Computed values

V$_{6}$Cu$_{11}$O$_{26}$ (space group P-1), gap: HSE06, wavelength: 589, thickness: 500 | r²SCAN+U with independent particles and HSE06's gap, at long wavelengths | n(0) (IPA) 2.19 | static birefringence Δn (IPA) 0.137
Ti$_{2}$ErNaO$_{6}$ (space group Pmn2$_{1}$), gap: HSE06, wavelength: 589, thickness: 500 | r²SCAN with independent particles and HSE06's gap, at long wavelengths | n(0) (IPA) 2.21 | static birefringence Δn (IPA) 0.063
ZnCu$_{2}$GeSe$_{2}$S$_{2}$ (space group Pmn2$_{1}$), gap: HSE06, wavelength: 589, thickness: 500 | r²SCAN with independent particles and HSE06's gap, at long wavelengths | n(0) (IPA) 2.725 | static birefringence Δn (IPA) 0.047
TiBi$_{2}$O$_{5}$ (space group Cmc2$_{1}$), gap: HSE06, wavelength: 589, thickness: 500 | r²SCAN with independent particles and HSE06's gap, at long wavelengths | n(0) (IPA) 2.168 | static birefringence Δn (IPA) 0.023